Calculated properties

Within DFT (PBEsol), half-Heusler PtMgSb (wavelength: 633, thickness: 10) is found to have a mean absorption of a small sphere in water from 400 to 700 nm of 19.6 μm² per μm³, a mean absorption of a small sphere in water from 700 to 1350 nm of 10.2 μm² per μm³ and a mean ε2 of the transitions between bands from 800 to 2500 nm of 10.6.

CoNi4Li3O8 (C2/m, #12) was studied in r2SCAN meta-GGA, where its mean absorption of a small sphere in water from 400 to 700 nm equals 6.4 μm² per μm³.

Within r2SCAN meta-GGA, Zr5Si3N (P63/mcm) (wavelength: 920, thickness: 10) is found to have a mean absorption of a small sphere in water from 400 to 700 nm of 11.6 μm² per μm³, a mean absorption of a small sphere in water from 700 to 1350 nm of 5.5 μm² per μm³ and a mean ε2 of the transitions between bands from 800 to 2500 nm of 26.0.

AuV2Ta2C3 (P63/mmc, #194) was studied in r2SCAN meta-GGA, where its mean absorption of a small sphere in water from 400 to 700 nm equals 13.1 μm² per μm³.